Computed values

Formula; Symmetry; Method; Result
NiPtO2; R-3m; r2SCAN+U; "imaginary part of the dielectric constant due to interband transitions at 3 eV 4.7; imaginary part of the dielectric constant due to interband transitions at 5 eV 4.7"
ordered Nb2Ga0.5Al0.5; P4/mcc; r2SCAN; "imaginary part of the dielectric constant due to interband transitions at 0.5 eV 52; imaginary part of the dielectric constant due to interband transitions at 0.75 eV 42; imaginary part of the dielectric constant due to interband transitions at 1 eV 38; imaginary part of the dielectric constant due to interband transitions at 1.25 eV 38; imaginary part of the dielectric constant due to interband transitions at 1.5 eV 32; imaginary part of the dielectric constant due to interband transitions at 2 eV 24"
ZrRh4Zn3; R-3m; r2SCAN; "imaginary part of the dielectric constant due to interband transitions at 0.5 eV 59; imaginary part of the dielectric constant due to interband transitions at 0.75 eV 30; imaginary part of the dielectric constant due to interband transitions at 1 eV 24; imaginary part of the dielectric constant due to interband transitions at 1.25 eV 23; imaginary part of the dielectric constant due to interband transitions at 1.5 eV 21; imaginary part of the dielectric constant due to interband transitions at 2 eV 21"
Hf2ZrRu3; P-3m1; r2SCAN; "imaginary part of the dielectric constant due to interband transitions at 0.5 eV 22; imaginary part of the dielectric constant due to interband transitions at 0.75 eV 37; imaginary part of the dielectric constant due to interband transitions at 1 eV 26; imaginary part of the dielectric constant due to interband transitions at 1.25 eV 23; imaginary part of the dielectric constant due to interband transitions at 1.5 eV 22; imaginary part of the dielectric constant due to interband transitions at 2 eV 23"
Ag7Al3; C2/m; r2SCAN; "imaginary part of the dielectric constant due to interband transitions at 3 eV 7.5; imaginary part of the dielectric constant due to interband transitions at 5 eV 3.9"
Zr3CoAu; C2/m; r2SCAN; "imaginary part of the dielectric constant due to interband transitions at 3 eV 14; imaginary part of the dielectric constant due to interband transitions at 5 eV 7.9"
Sc2Pt; Pnma; r2SCAN; "imaginary part of the dielectric constant due to interband transitions at 0.5 eV 69; imaginary part of the dielectric constant due to interband transitions at 0.75 eV 35; imaginary part of the dielectric constant due to interband transitions at 1 eV 21; imaginary part of the dielectric constant due to interband transitions at 1.25 eV 17; imaginary part of the dielectric constant due to interband transitions at 1.5 eV 19; imaginary part of the dielectric constant due to interband transitions at 2 eV 18"
La6Sn2NF; Fm-3m; r2SCAN+rVV10; "imaginary part of the dielectric constant due to interband transitions at 3 eV 12; imaginary part of the dielectric constant due to interband transitions at 5 eV 6.4"
CaCu2Ge; P6_3/mmc; r2SCAN; "imaginary part of the dielectric constant due to interband transitions at 0.5 eV 31; imaginary part of the dielectric constant due to interband transitions at 0.75 eV 19; imaginary part of the dielectric constant due to interband transitions at 1 eV 11; imaginary part of the dielectric constant due to interband transitions at 1.25 eV 12; imaginary part of the dielectric constant due to interband transitions at 1.5 eV 13; imaginary part of the dielectric constant due to interband transitions at 2 eV 12"
Ru3Zn; P-6m2; r2SCAN; "imaginary part of the dielectric constant due to interband transitions at 3 eV 27; imaginary part of the dielectric constant due to interband transitions at 5 eV 8.5"
LuCoC2; Amm2; r2SCAN; "imaginary part of the dielectric constant due to interband transitions at 0.5 eV 24; imaginary part of the dielectric constant due to interband transitions at 0.75 eV 15; imaginary part of the dielectric constant due to interband transitions at 1 eV 10; imaginary part of the dielectric constant due to interband transitions at 1.25 eV 13; imaginary part of the dielectric constant due to interband transitions at 1.5 eV 11; imaginary part of the dielectric constant due to interband transitions at 2 eV 14"
Ca3Ni8In4; P63mc; r2SCAN; "imaginary part of the dielectric constant due to interband transitions at 0.5 eV 90; imaginary part of the dielectric constant due to interband transitions at 0.75 eV 49; imaginary part of the dielectric constant due to interband transitions at 1 eV 40; imaginary part of the dielectric constant due to interband transitions at 1.25 eV 33; imaginary part of the dielectric constant due to interband transitions at 1.5 eV 27; imaginary part of the dielectric constant due to interband transitions at 2 eV 16"
Sc5Cu2Al4; Pbam; r2SCAN; "imaginary part of the dielectric constant due to interband transitions at 3 eV 12; imaginary part of the dielectric constant due to interband transitions at 5 eV 7.9"
ZrPd3Ge2; Pmc2_1; r2SCAN; "imaginary part of the dielectric constant due to interband transitions at 0.5 eV 60; imaginary part of the dielectric constant due to interband transitions at 0.75 eV 39; imaginary part of the dielectric constant due to interband transitions at 1 eV 35; imaginary part of the dielectric constant due to interband transitions at 1.25 eV 28; imaginary part of the dielectric constant due to interband transitions at 1.5 eV 24; imaginary part of the dielectric constant due to interband transitions at 2 eV 16"
La5CuZn4; P4/mmm; r2SCAN; "imaginary part of the dielectric constant due to interband transitions at 0.5 eV 44; imaginary part of the dielectric constant due to interband transitions at 0.75 eV 29; imaginary part of the dielectric constant due to interband transitions at 1 eV 27; imaginary part of the dielectric constant due to interband transitions at 1.25 eV 29; imaginary part of the dielectric constant due to interband transitions at 1.5 eV 27; imaginary part of the dielectric constant due to interband transitions at 2 eV 20"
Sc3Cu4Ge2; P-62m; r2SCAN; "imaginary part of the dielectric constant due to interband transitions at 3 eV 12; imaginary part of the dielectric constant due to interband transitions at 5 eV 10"